formula; case; theory; remark; result
pristine NiAl(110); C atom (bonded to 2 H, N and C) of intact adsorbed EtNH2, adsorbed at an areal density of 1.08/nm²; r2SCAN ΔSCF on r2SCAN+rVV10 geometries; not checked against measurements; initial-state part of the C 1s shift (relative to C bonded to 2 H, N and C in gaseous EtNH2, after adding the adsorbate-free surface's work function) 1.81 eV
non-crystalline Si3N4 with 4.3 F and 4.3 NH terminations per nm²; "C atom (bonded to H and 2 C; one of 3 alike) of intact adsorbed pyridine, adsorbed at an areal density of 0.86/nm²"; r2SCAN ΔSCF on r2SCAN+rVV10 geometries; "not checked against measurements; one small patch, and a learned potential made the glass; the surface is metastable, as it has a lower form"; initial-state part of the C 1s shift (relative to C bonded to H and 2 C in gaseous pyridine, a mean over 3 such atoms) 1.61 eV
hydroxylated β-Ga2O3(010) at a terminal OH coverage of 5.8 nm⁻² and a bridging OH coverage of 5.8 nm⁻²; "C atom (in CHO2; bonded to H and 2 O) of the adsorbed product of the step OH* + HCOOH → O2CH* + H2O, adsorbed at an areal density of 0.73/nm²"; r2SCAN ΔSCF on r2SCAN+rVV10 geometries; "not checked against measurements; the product may have lower forms"; initial-state part of the C 1s shift (relative to C bonded to H and 2 O in gaseous HCOOH) -0.01 eV
clean Cu(111) surface; "C atom (bonded to H, 2 C and Ru; one of 5 alike) of intact adsorbed RuCpEt(CO)2, adsorbed at an areal density of 1.14/nm²"; r2SCAN ΔSCF on r2SCAN+rVV10 geometries; not checked against measurements; initial-state part of the C 1s shift (relative to C bonded to H, 2 C and Ru in gaseous RuCpEt(CO)2, after adding the adsorbate-free surface's work function) 1.28 eV
bare amorphous Al2O3; "C atom (in C2H3O2; bonded to 2 O and C) of reacted acetic acid (split into C2H3O2 (on Al) and H (on O)), coverage 0.90 per nm²"; r2SCAN ΔSCF on r2SCAN+rVV10 geometries; "not checked against measurements; one small patch, and a learned potential made the glass; other products may be lower"; initial-state part of the C 1s shift (relative to C bonded to 2 O and C in gaseous AcOH) 0.48 eV
pristine AlN(10-10); "C atom (in C4F3; bonded to F and C, and to N of the surface) of reacted hexafluorobutadiene (split into 3 × F (on Al) and C4F3 (on Al and N)), adsorbed at an areal density of 1.08/nm²"; r2SCAN ΔSCF on r2SCAN+rVV10 geometries; "not checked against measurements; other products may be lower"; initial-state part of the C 1s shift (relative to C bonded to 2 F and C in gaseous C4F6) -1.03 eV
Si0.5Ge0.5(100), with OH on each dimer's Si and H on its Ge, on alternate sides of the row; "C atom (in C5H2F6O2; bonded to 3 F and C; one of 2 alike) of reacted hexafluoroacetylacetone (enol) (inserted into a surface Ge-Si bond), coverage 0.82 per nm²"; r2SCAN ΔSCF on r2SCAN+rVV10 geometries; "not checked against measurements; one random arrangement of the alloy; other products may be lower"; initial-state part of the C 1s shift (relative to C bonded to 3 F and C in gaseous Hhfac, a mean over 2 such atoms) -1.02 eV
low-cristobalite SiO2 (101) facet carrying trimethylsilyloxy groups at 2.4/nm² and OH at 2.4/nm²; "C atom (in a molecule with no bond to the surface; bonded to H, O and C) of intact adsorbed butanal, adsorbed at an areal density of 0.61/nm²"; r2SCAN ΔSCF on r2SCAN+rVV10 geometries; "not checked against measurements; one of several forms of this termination; at best metastable, as a reacted form is lower"; initial-state part of the C 1s shift (relative to C bonded to H, O and C in gaseous butanal) 0.31 eV